unpassivated GaN(10-10) surface, etch step PF3(g) → F (on 1 Ga) + PF2 (on 1 Ga and 1 N) (PF3 breaking its P-F bond), A$_{cell}$ = 0.99 nm² by r²SCAN+rVV10 (remark: the saddle covers only a later part of the step; charges from the smooth valence density) => Bader charge of the reacting Ga atom at the transition state 1.59 e, Bader charge of the reacting N atom at the transition state -1.84 e, Bader charge of the reacting P atom at the transition state 2.90 e, Bader charge of the reacting F atom at the transition state -0.81 e